DFT results

Compound; Case; Method; Remark; ΔEB(Si 2p) relative to the same atom in the defect-free system [eV]
commensurately grown Si0.5Ge0.5 on the (001) surface of silicon; "Si atom (bonded to 2 Si at 2.36 to 2.49 Å and 1 Ge at 2.40 Å; 2.0 Å from the defect's centre; 2.1 Å into the Si0.5Ge0.5 from the interface) at a Ge vacancy (charge 0; 3.5 Å into the Si0.5Ge0.5 from the interface) in a stack"; r2SCAN ΔSCF on HSE06 geometries; "atoms' shifts narrowly missed their lab check; one small model of the interface; the frozen core made Si's shifts 12% too large in test molecules"; -0.05